Calculated properties

ωB97X-D3(BJ) gives gaseous TeO2Br⁻ (singlet, anion of: bromodioxotellurium) an ω$_{harm}$ (mode 1 of 6, numbered by increasing wavenumber) of 143 1/cm, an ω$_{harm}$ (mode 2 of 6, numbered by increasing wavenumber) of 152 1/cm, an ω$_{harm}$ (mode 3 of 6, numbered by increasing wavenumber) of 229 1/cm, an ω$_{harm}$ (mode 4 of 6, numbered by increasing wavenumber) of 308 1/cm, an ω$_{harm}$ (mode 5 of 6, numbered by increasing wavenumber) of 875 1/cm and an ω$_{harm}$ (mode 6 of 6, numbered by increasing wavenumber) of 876 1/cm. rev-vdW-DF2 predicts that the band of the rock of CH3 bonded to N (the highest in wavenumber of 3 such; 2 modes per cell) at the reacting site after the step Si-H* + HfCp(NMe2)3 → Si-Hf(C5H5)(NMe2)2* + HNMe2 on H/Si(100)-(2×1) at 1 ML coverage (one H on each dimerized Si) (A$_{cell}$ = 1.2 nm²) (remark: the product may have lower forms) has an intensity-weighted mean harmonic frequency of 1239 1/cm.